compound	symmetry	system	theory	remark	result
the gas-phase ion-pair formation e⁻ + AlCl(NHMe) → AlCl⁻ + NHMe⁺ (rearranged) + e⁻	-	-	B2GP-PLYP-D3(BJ)//ωB97X-D3(BJ)	not checked against measurements	thermochemical reaction threshold ΔE(0 K) 8.07 eV
a-InGaZnO$_4$	-	In atom (neighbours O at 2.09, 2.17, 2.25, 2.26 and 2.50 Å; nearest metal Zn at 3.22 Å; 2.15 Å from the defect) with the most spin in its sphere at an O vacancy holding one H (charge 0; as H on metal; the missing O was bonded to 2 In, 1 Ga and 1 Zn; nearest metals In at 1.9 Å, In at 2.1 Å, Zn at 2.2 Å, Ga at 3.3 Å and Ga at 3.4 Å)	HSE06 on r2SCAN geometries	not checked against measurements; a learned potential made the glass; it may ionize in a larger cell; this method's Ga and In couplings were 30 to 70% too small in two measured radicals; the isotropic part lacks core polarization; this form is never the stable one in HSE06	a$_{iso}$(¹¹⁵In) 3836 MHz; smallest-magnitude principal value of the ¹¹⁵In hyperfine tensor 3752 MHz; ¹¹⁵In A-tensor principal value (middle by absolute value) 3753 MHz; principal hyperfine parameter A$_{ii}$ of ¹¹⁵In (largest in magnitude) 4004 MHz
1L-SnSe in the SnS-type phase	-	after relaxation of an initially polar structure	HSE06 on r2SCAN+rVV10 geometries	not checked against measurements	calculated band-gap energy 1.6 eV
cubic Y$_2$O$_3$	Ia$\bar{3}$	substitutional tin impurity at the yttrium site (SnY), at the 8a Wyckoff position with 6 O nearest neighbours, average distance 2.28 Å	HSE06 hybrid DFT	a charge may not be stable; the carriers may be the host's own; a further charge may be stable; this method missed its lab check	lowest stable charge state -3 e
clean RuAl(110) surface	-	surface Ru atom (bonded to 6 Al and 4 Ru, and to Ti and I of the adsorbate; 0.2 Å above the adsorbate-free surface's top heavy atom) beside intact adsorbed TiI4, adsorbate coverage of 1.00 per nm²	r2SCAN on r2SCAN+rVV10 geometries	partly dissociated, with a bond stretched by over 18%; at best metastable, as a reacted form is lower	atoms-in-molecules (AIM) charge on Ru in the ground state -1.61 e; Bader charge on Ru in the core-hole state, including the charge of the hole -1.49 e
H$_3$O⁺-mediated Si–C bond hydrolysis in Si(OSiH$_3$)$_2$(OH)–CH$_3$ (low-k SiCOH cluster model) in aqueous solution	-	3 additional explicit water molecules, 1 M etchant, dissociative pathway	ωB97M-V/SMD//B3LYP-D4	this method missed its lab check; probably too high, as the hydronium must stay beside the bond	ΔG‡ component at 25 °C from the electronic energy in vacuum 102.1 kJ/mol; implicit-solvent correction to the activation free energy at 25 °C 31.9 kJ/mol; ΔZPE‡ at 25 °C 1.0 kJ/mol; thermal enthalpy correction to ΔG‡ (excluding ZPE) at 25 °C -3.5 kJ/mol; entropic contribution (−TΔS‡) to the Gibbs free energy of activation at 25 °C 62.2 kJ/mol
clean Cu(111) surface	-	reaction Ti(NMe2)4 → C8H23N4Ti* + H* (by C-H scission; Ti(NMe2)4 = tetrakis(dimethylamido)titanium), 0.88 nm² surface unit cell	r2SCAN+rVV10	crowded by its periodic images	q$_B$(reacting Cu, TS) from Bader charge analysis -0.12 e; q$_B$(reacting C, TS) from Bader charge analysis 0.55 e; q$_B$(reacting H, TS) from Bader charge analysis -0.23 e
an isolated pair of neutral Kr and Hf atoms	-	lowest electronic state found, the interaction energy over the bare nuclei's repulsion	scalar-relativistic r2SCAN	not checked against measurements	interatomic screening function at 0.8 Å separation 0.0115; interatomic screening function at 0.9 Å separation 0.00809; interatomic screening function at 1 Å separation 0.00576